Calculated properties

SevenNet-0+D3(BJ) (machine-learned potential) predicts that tetragonal ordered Cd0.5Hg0.5Te (P-4m2) ((100)-plane biaxial strain: +2%, cell clamped out of plane) (remark: without LO-TO splitting) has a highest Γ-point phonon frequency of 134 cm⁻¹. PBE+D3(BJ) predicts that hexagonal AlBNP (P-6m2) (-1.5% uniaxial deformation along [11-20]) has a mean transverse strain ε_trans of 0.251 %. GGA-PBE predicts that orthorhombic Ti2CdPb (Pmmm) (under biaxial strain of -0.75% in the (001) plane) has a calculated Eg of 0.00 eV. r2SCAN+rVV10 gives trigonal GeBi3SbTe7 (P3m1) a hole eff. mass (directional harmonic avg.) of 0.143 m_0. TPSS gives monoclinic Hf4Ti2C3N3 (Pm) a density of states N(E) averaged over approximately EF ± 0.4 eV of 0.269 states/eV per atom. GW (G₀W₀@LDA) predicts that tetragonal ordered Hf0.5Zr0.5O2 (P-4m2) ((001)-plane biaxial strain: +1.6%, cell clamped out of plane) has a calculated Eg (direct) of 5.878 eV. r2SCAN+D3(BJ) gives cubic Li2AuAs (Fm-3m) (remark: without LO-TO splitting) a highest Γ-point phonon frequency of 362 cm⁻¹. GGA-PBEsol predicts that Ge7Si5 (Cm) has a mean atomic volume of 21.7 Å³/atom. r2SCAN+D3(BJ)-ATM gives KNbO3 (C2/m) a ΔE relative to R3m of 119.3 meV per atom. optB88-vdW predicts that trigonal NbGe2Sb (P3m1) has a density of states N(E) averaged over approximately EF ± 0.4 eV of 0.529 states/eV per atom. HSE06@PBE gives orthorhombic ordered Hg0.25Zn0.75Te (Amm2) a calculated Eg of 1.44 eV. B3LYP predicts that SnSiC2 (P63mc) has a calculated Eg of 3.06 eV. HSE06@PBE gives monoclinic GeSiN2O (P21) (under biaxial strain of -1.2% in the (001) plane) a calculated Eg (direct) of 5.547 eV. PBE+U gives monoclinic VCr2GaO6 (C2) a total magnetic moment per atom of 0.00 μ_B/atom. HSE gives a two-dimensional crystal of MoSeTe (isotropic in-plane strain of +1%) a calculated Eg (direct) of 1.702 eV. DFT-LDA predicts that monoclinic ordered NbAs0.25P0.75 (C2) (under biaxial strain of -1% in the (001) plane) has an E(ε) − E(0) of 4.991 meV per atom and an average in-plane stress (σxx + σyy)/2 (tensile > 0) of -4.907 GPa.